First-principles data

Within LDA, BeCdSeTe (Pmm2) (+1.5% isotropic strain within the (100) plane) (remark: without LO-TO splitting) is found to have a highest optical phonon frequency at Γ of 463 cm⁻¹. Within PET-OMat-S (machine-learned potential), TaMoVCrC2 (P4mm) (+1% uniaxial deformation along [110]) (remark: without LO-TO splitting) is found to have a highest optical phonon frequency at Γ of 657 cm⁻¹.